Simulation summary

monoclinic lithium selenide (LiSe$_{8}$) (C2/m)
functional: BEEF-vdW
N(E) within ~0.4 eV of E$_{F}$: 0.315 states/eV per atom

Ti6Al3C2N (Cm)
functional: HSE
N(E) within ~0.4 eV of E$_{F}$: 0.327 states/eV per atom

tetragonal intermetallic Ti$_{2}$Co (I4/mcm)
functional: GGA-PBEsol
N(E) within ~0.4 eV of E$_{F}$: 1.345 states/eV per atom
highest Γ-point phonon frequency of the simulation cell: 295.8 cm^-1

trigonal intermetallic CoCu$_{2}$ (P$\bar{3}$m1)
functional: OFR2
N(E) within ~0.4 eV of E$_{F}$: 0.670 states/eV per atom
spin polarization near the Fermi level: -48.62 %
largest local magnetic moment (spin contribution): 1.651 μ_B

orthorhombic intermetallic AgPdSn (Pmc2$_{1}$), cell parameters taken from AgInSn
functional: HSE
remark: doubtful: a control may not isolate what it is meant to, or may not be quite as described
N(E) within ~0.4 eV of E$_{F}$: 0.361 states/eV per atom

orthorhombic intermetallic RhPdZnIn (Cmm2)
functional: HSEsol
N(E) within ~0.4 eV of E$_{F}$: 0.243 states/eV per atom

HfTi3N2 (Imma)
functional: GGA-PBEsol
N(E) within ~0.4 eV of E$_{F}$: 0.496 states/eV per atom

triclinic intermetallic BaPd$_{2}$Sn$_{2}$ (P$\bar{1}$)
functional: HSE
remark: doubtful
N(E) within ~0.4 eV of E$_{F}$: 0.378 states/eV per atom

orthorhombic Ba$_{4}$Zn$_{4}$SiGePb$_{2}$ (Imm2)
functional: HISS
N(E) within ~0.4 eV of E$_{F}$: 0.238 states/eV per atom
energy of mixing ΔE$_{mix}$ (reference states: Ba$_{2}$Zn$_{2}$SiPb and Ba$_{2}$Zn$_{2}$GePb, both in space group P$\bar{6}$m2): -0.184 meV atom⁻¹

cubic ruthenium nickel silicide (RuNi$_{3}$Si$_{8}$) (Pm$\bar{3}$m)
functional: TPSS
N(E) within ~0.4 eV of E$_{F}$: 0.238 states/eV per atom

monoclinic intermetallic CaLa$_{3}$Pd$_{2}$Zn$_{4}$ (C2)
functional: HISS
N(E) within ~0.4 eV of E$_{F}$: 0.503 states/eV per atom
energy of mixing ΔE$_{mix}$ (reference states: Ca$_{2}$PdZn$_{2}$ and La$_{2}$PdZn$_{2}$, both in space group Immm): 5.290 meV atom⁻¹

WVMo2S8 (P-6m2), on the lattice of WHfMo2S8
functional: r2SCAN+D3(BJ)
N(E) within ~0.4 eV of E$_{F}$: 0.124 states/eV per atom
spin polarization near the Fermi level: -23.56 %
largest local magnetic moment (spin contribution): 1.034 μ_B